Simulation summary

| crystal | system | method | remark | Al 2p3/2 relative binding energy (substrate line set to zero) [eV] |
|---|---|---|---|---|
| AlN(0001) surface with three F atoms per four surface Al atoms | surface Al atom (bonded to 3 N; 2.1 Å below the adsorbate-free surface's top heavy atom) beside intact adsorbed pyridine, at a coverage of 1.00/nm² | HSE06 ΔSCF on r2SCAN+rVV10 geometries | its lab check passed, but had no case like this; the slab has an unscreened polarization field; the slab's own field lowers the top's lines by roughly 0.55 eV against the substrate's; a bond of the surface opens | 0.60 |
| bare amorphous Al2O3 substrate | surface Al atom (bonded to 4 O, and to O of the adsorbate; 1.1 Å below the adsorbate-free surface's top heavy atom) beside intact adsorbed acetic acid, at a coverage of 0.90/nm² | PBEsol ΔSCF on r2SCAN+rVV10 geometries | one small patch, and a learned potential made the glass; at best metastable, as a reacted form is lower | 0.37 |